First-principles data

YAuS2 (R-3m) | r²SCAN | net magnetic moment μ 0.00 μ_B/atom
Sr2MgO2F2 (I4/mmm) | DD-r2SCANH with spin-orbit coupling | calculated E_gap 7.29 eV